DFT results

RPBE//rev-vdW-DF2 run on CHCHCC(O)CH2CH2CC adsorbed on the Ir (100) facet (remark: the same calculation in rev-vdW-DF2 missed its lab check) finished: reaction energy to form it from the gases CH4, H2O and H2 = 9.74 eV
rev-vdW-DF2 run on CHCCH(O)CHCCH adsorbed on the Rh (100) facet (remark: this method missed its lab check) finished: reaction energy to form it from the gases CH4, H2O and H2 = 5.75 eV
HISS run on H interstitial at SiO2/polar Al0.25Ga0.75N interfaces, interface 2: N-polar Al0.25Ga0.75N (000-1) vs. amorphous SiO2, site 2.4 Å inside the SiO2, bonded to 1 O when charged +1, to 1 Ga when charged -1, Fermi level at the Al0.25Ga0.75N valence-band top, with respect to H2 molecules (remark: one site in one model; its depth differs with its charge; not checked against measurements) finished: formation energy, charge state -1 = 3.98 eV
rev-vdW-DF2 run on CH3O adsorbed on Mo(321) already carrying 3.6 N(CH3)2 adsorbates per square nanometre, lateral cell area: 1.11 nm² (remark: this method missed its lab check on clean surfaces) finished: reaction energy to form it from the gases CH4, H2O and H2 = -0.18 eV, shift in adsorption energy vs. the clean surface (positive if weaker) = 0.64 eV
RPBE//rev-vdW-DF2 run on Al(2,4-pentanedionato)(CH3) adsorbed on the (10-11) face of Ru, acac: acetylacetonate (remark: the same calculation in rev-vdW-DF2 missed its lab check) finished: ΔEf [Al(s), CH4(g), H2O(g), H2(g) reference] = 4.32 eV
r²SCAN run on interstitial O in amorphous In-Ga-Zn oxide (In:Ga:Zn = 2:3:1), at a site where it rests at charge 0 as a peroxide ion, with O bonded to In at 2.11 Å, In at 2.17 Å, and O bonded to In at 2.12 Å, In at 2.12 Å, Fermi level at the conduction band minimum, against ½O2 (remark: a learned potential made the glass; not checked against measurements, and a related check on crystals missed; one site in one model; includes a lasting rearrangement of the glass) finished: formation energy of the defect in the -2 charge state = -1.36 eV
DD-PBE0 run on V_O containing one H in amorphous In_1Ga_1Mg_1O_x, site-averaged, EF at the CBM, relative to ½O2 and ½H2 (remark: a learned potential made the glass; not checked against measurements) finished: formation energy of the defect in the +1 charge state = 4.13 eV
optB88-vdW//rev-vdW-DF2 run on SiHCl2 adsorbed on Ru/Si-terminated CsCl-type RuSi(110) precovered with 2.1 tmm per nm², 0.97 nm² cell, tmm: trimethylenemethane (remark: the same calculation in rev-vdW-DF2 missed its lab check on clean surfaces) finished: reaction energy to form it from the gases HCl, SiH4 and H2 = -3.17 eV, shift in adsorption energy vs. the clean surface (positive if weaker) = -0.11 eV
HSE06 run on V_Ga near the interface of SiO2 on polar GaN surfaces, 3.9 Å into the GaN from interface 2, the N face, (000-1), of GaN against SiO2, at a site bonded to 4 N, Fermi level at the VBM of GaN, against α-Ga (remark: one site in one model; the defect moves or rebonds away from this site; a hybrid's energy for a metal is a doubtful reference; not checked against measurements) finished: formation energy, charge state +1 = 6.94 eV
r²SCAN run on Ga vacancy near the interface of coherently strained Al0.5Ga0.5N on GaN(0001), 1.6 Å into the GaN from interface 2, the N face, (000-1), of GaN against Al0.5Ga0.5N, at a site bonded to 4 N, Fermi level at the VBM of GaN, against α-Ga (remark: one site in one model; the defect moves or rebonds away from this site; not checked against measurements) finished: formation energy, charge state +4 = 7.66 eV, formation energy, charge state +2 = 7.61 eV
RPBE//rev-vdW-DF2 run on Hf(HF)NF3* on Hf/N-terminated HfN(100) (remark: the same calculation in rev-vdW-DF2 missed its lab check) finished: ΔEf [Hf(s), HF(g), NH3(g), H2(g) reference] = -7.58 eV
r²SCAN+rVV10//rev-vdW-DF2 run on CH2 adsorbed on Si-terminated MnP-type RhSi(011) (axes b < a < c) precovered with 15.2 Si per nm², lateral cell area: 1.58 nm² (remark: the same calculation in rev-vdW-DF2 missed its lab check on clean surfaces; an adsorbed state may be short-lived) finished: reaction energy of formation from gaseous CH4 and gaseous H2 = 0.08 eV, shift in adsorption energy vs. the clean surface (positive if weaker) = -0.87 eV
r²SCAN run on interstitial C near the interface between nitrided SiO2 and the polar faces of 4H-SiC, 5.5 Å into the amorphous SiO2 from interface 1, the Si face, (0001), of 4H-SiC against nitrided SiO2, bonded to 1 O + 1 Si at charge +2, bonded to 1 O + 2 Si at charge -1, Fermi level at the VBM of 4H-SiC, against graphite (remark: one site in one model; not checked against measurements) finished: formation energy, charge state +1 = 4.18 eV
RPBE//rev-vdW-DF2 run on Zr(CH3NCH2)(N(CH3)2)2Cp adsorbed on Al-terminated D023-ZrAl3(110) (remark: the same calculation in rev-vdW-DF2 missed its lab check) finished: ΔEf [Zr(s), CH4(g), NH3(g), H2(g) reference] = 11.81 eV
HISS run on V_O containing one H in amorphous In_1Sn_1Zn_1O_x, site-averaged, EF at the CBM, relative to ½O2 and ½H2 (remark: a learned potential made the glass; not checked against measurements) finished: formation energy of the defect in the +1 charge state = 3.57 eV
rev-vdW-DF2 run on CH2CNCH* on Co/Si-terminated CoSi2(110) (remark: this method missed its lab check) finished: reaction energy to form it from the gases CH4, NH3 and H2 = 3.75 eV
HSE06 run on O at an interstitial site in amorphous Ga-Zn oxide (Ga:Zn = 1:2 at. ratio), mean over sites, EF = E_CBM, vs. ½O2 (remark: a learned potential made the glass; not checked against measurements, and a related check on crystals missed) finished: formation energy of the defect in the 0 charge state = 0.81 eV, formation energy of the defect in the -2 charge state = -1.88 eV
rev-vdW-DF2 run on SiHI2 adsorbed on the C6H6-precovered, Si-terminated C54-TiSi2(111) surface (1.7 C6H6/nm²), lateral cell area: 1.82 nm² (remark: this method missed its lab check on clean surfaces) finished: reaction energy to form it from the gases HI, SiH4 and H2 = -2.75 eV
r²SCAN run on V_In close to the interface of Al2O3 and In-terminated InP(001), 6.5 Å into the InP from interface 1, the upper cation-terminated (001) face of InP against Al2O3, at a site bonded to 4 P, Fermi level at the VBM of InP, against tetragonal In (remark: one site in one model; not checked against measurements) finished: formation energy, charge state -2 = 5.32 eV, formation energy, charge state -3 = 6.11 eV
RPBE//rev-vdW-DF2 run on P(ads) as an atomic adsorbate on Al-terminated NiAl(100) (remark: the same calculation in rev-vdW-DF2 missed its lab check) finished: reaction energy of formation from gaseous PH3 and gaseous H2 = -1.74 eV
optB88-vdW//rev-vdW-DF2 run on TiF adsorbed on the Al-terminated Al3Ti(110) surface pre-covered by 10.7 C nm⁻², lateral cell area: 1.4 nm² (remark: the same calculation in rev-vdW-DF2 missed its lab check on clean surfaces; the surface itself rearranges; the layer has a lower arrangement that the search missed; may include a further rebuilding of the surface) finished: formation energy w.r.t. Ti(s) + HF(g) + H2(g) = -3.96 eV
optB88-vdW//rev-vdW-DF2 run on Mo(CH3C(CH2)(CH3)N)((CH3)3CN) adsorbed on Si-terminated Mo5Si3(110) (remark: the same calculation in rev-vdW-DF2 missed its lab check) finished: ΔEf [Mo(s), CH4(g), NH3(g), H2(g) reference] = 4.04 eV
r²SCAN+rVV10//rev-vdW-DF2 run on Hf(N(CH3)2)3 adsorbed on Si-terminated HfSi(210) (axes b < c < a) (remark: the same calculation in rev-vdW-DF2 missed its lab check) finished: ΔEf [Hf(s), CH4(g), NH3(g), H2(g) reference] = 1.89 eV